Calculated properties

Task: estimate the HSE result for the Br 3d5/2 XPS peak of trigonal Ba2H3Br (P-3m1).
Answer: core-level-to-VBM binding energy difference 68.64 eV

Q: What does r²SCAN+rVV10 give for AgTa2F12 (P-1)?
A: The gravimetric heat capacity at constant volume (298 K) is 0.441 J/g·K.

Task: estimate the r²SCAN with spin–orbit coupling result for Hf2TiNi4Sb4 (I-42m) (remark: The undoped crystal's own electrons and holes change the coefficient by 10 μV/K or more up to 10¹⁸ per cm³ at 600 K and up to 10¹⁹ at 900 K, and the second set's often at heavier doping and lower temperature too. Those values hang on the gap, and on giving electrons and holes the same relaxation time. HSE06 gives these bands a gap of 0.73 eV).
Answer: 300 K intrinsic carrier concentration 2e+14 cm^-3, 600 K intrinsic carrier concentration 3.5e+17 cm^-3 and 900 K intrinsic carrier concentration 6.4e+18 cm^-3

Q: What does r²SCAN give for Rb2BiMoO4(PO4) (Ibca)?
A: The ω_max is 1120 cm⁻¹, the mean phonon frequency is 358 cm⁻¹, the Debye temperature Θ_D based on the mean phonon frequency ⟨ω⟩ is 688 K, the max. phononic bandgap width is 135 cm⁻¹, the ZPE is 66.7 meV per atom and the gravimetric heat capacity at constant volume (298 K) is 0.386 J/g·K.

Q: What does r²SCAN+rVV10 give for monoclinic Sr3Ge2P4 (P21/c) (at 600 K)?
A: The Λ_median of heat-carrying phonons is 32 nm, the thermal-conductivity-weighted median phonon group velocity is 2.6 km/s and the median relaxation time of heat-carrying phonons is 10 ps.

Task: estimate the r²SCAN result for RbYO2 (R-3m).
Answer: computed band gap E_g 4.2 eV

Task: estimate the r²SCAN result for MgSiO3 (Pbcn) (at 600 K).
Answer: median group velocity of heat-carrying phonons along the direction of lowest thermal conductivity 2.6 km/s and median relaxation time of heat-carrying phonons along the lowest-κ direction 1.2 ps

Q: What does HSE06 with spin–orbit coupling give for p-type transport in HP-potassium triborate (remark: The holes are so heavy that they may hop rather than move in bands, which the calculation assumes)?
A: The S (600 K, doping 1e+18 cm⁻³) is 755 μV/K, the S (600 K, doping 1e+19 cm⁻³) is 557 μV/K, the S (600 K, doping 1e+20 cm⁻³) is 358 μV/K and the S (600 K, doping 1e+21 cm⁻³) is 158 μV/K.

Q: What does r²SCAN give for CuAlSeS (I212121)?
A: The vibrational frequency with the highest IR intensity is 404 cm⁻¹, the integrated intensity of the strongest infrared absorption band is 327 km/mol, the sum of IR intensities is 1184 km/mol and the wavenumber of the highest-lying longitudinal polar phonon is 454 cm⁻¹.

Task: estimate the r²SCAN+rVV10 result for KHg2O2I (P6222) (at 300 K).
Answer: κ_ph 1.1 W/m·K, isotopically pure κ_ph 1.1 W/m·K, phonon thermal conductivity κ_ph in grains of size 100 nm 1.1 W/m·K, lattice thermal diffusivity (D_lat) 0.75 mm²/s, constant-volume volumetric heat capacity ρc_v 1.51 MJ/(m³ K) and heat-capacity-weighted relative anharmonic linewidth (% of phonon frequency) 5.0

Q: What does r²SCAN give for orthorhombic SrCaSn2O6 (Pmn21)?
A: The dω_max/dP is 6.7 cm-1/GPa, the Grüneisen constant of the highest-frequency vibration is 1.49, the lowest Grüneisen parameter among modes from 50 cm-1 upward is 0.4 and the elastic bulk modulus is 163 GPa.

Q: What does r²SCAN give for NaErS2 (R-3m)?
A: The ⟨ħω_LO⟩ is 38 meV.

Task: estimate the r²SCAN result for tetragonal CuCd2InS4 (I-42m) (at 300 K).
Answer: cutoff frequency for 50% of the phonon heat transport 33 cm⁻¹ and cutoff frequency for 90% of the phonon heat transport 67 cm⁻¹

Task: estimate the r²SCAN with spin–orbit coupling result for electrons in the conduction band of hexagonal BaTl2 (P63/mmc) (remark: The undoped crystal's own electrons and holes change the coefficient by 10 μV/K or more up to 10²⁰ per cm³ at 300 K, up to 10²¹ at 600 K and up to 10²¹ at 900 K, and the second set's often at heavier doping and lower temperature too. Those values hang on the overlap, and on giving electrons and holes the same relaxation time. r2SCAN can close a real gap. HSE06 gives these bands no gap).
Answer: S (300 K, doping 1e+18 cm⁻³) -7 μV/K, S (300 K, doping 1e+19 cm⁻³) -9 μV/K, S (300 K, doping 1e+20 cm⁻³) -27 μV/K and S (300 K, doping 1e+21 cm⁻³) -50 μV/K

Q: What does r²SCAN give for tetragonal Sr5B4TeO14 (P4/mnc)?
A: The root-mean-square displacement of strontium along the c axis at 298 K is 0.119 Å, the 298 K rms displacement ⟨u_⊥c²⟩^(1/2) of strontium atoms is 0.120 Å, the root-mean-square displacement of boron along the c axis at 298 K is 0.086 Å, the 298 K rms displacement ⟨u_⊥c²⟩^(1/2) of boron atoms is 0.081 Å, the root-mean-square displacement of tellurium along the c axis at 298 K is 0.091 Å and the 298 K rms displacement ⟨u_⊥c²⟩^(1/2) of tellurium atoms is 0.067 Å.

Task: estimate the r²SCAN result for α-barium pentafluoroaluminate.
Answer: root-mean-square displacement of Ba along one axis at 0 K 0.038 Å, root-mean-square displacement of Al along one axis at 0 K 0.045 Å and root-mean-square displacement of F along one axis at 0 K 0.063 Å